| compound | symmetry | functional | remark | energy of mixing from TaSi2 and TaGe2 in the P6222 structure [meV/atom] |
|---|---|---|---|---|
| Ta$_3$Si$_5$Ge | C2 | PBE | doubtful: it includes the strain energy of another functional's geometry | 13.08 |